Formula & Space group & System & Theory & Remark & Result \\
\hline
Si3Ge7 & I-4m2 & - & PET-OMat-S (machine-learned potential) & - & elastic stiffness constant C$_{44}$ 57.93 GPa; Poisson's ratio (Hill) 0.206; Vickers hardness H$_{V}$ from an empirical formula 7.173 GPa; longitudinal acoustic velocity (polycrystalline average) 5.443 km/s; transverse acoustic velocity v$_{T}$ in polycrystalline form 3.312 km/s; Debye temperature Θ$_{D}$ from the average sound velocity 384.6 K \\
BaSr$_{3}$SeTe$_{3}$ & Amm2 & (010)-plane biaxial strain: +2% & GLLB-SC & - & direction-averaged hole mass m$_{h}$ (harmonic mean) 0.489 m0 \\
U$_{2}$SbN$_{2}$ & P$\bar{3}$m1 & - & SevenNet-0 (machine-learned potential) & without LO-TO splitting & highest Γ-point phonon frequency 414 cm-1 \\
Cr-Ga compound CrGa & Fd$\bar{3}$m & - & DFT (PBEsol) & - & magnetization M 0.00 μB per atom \\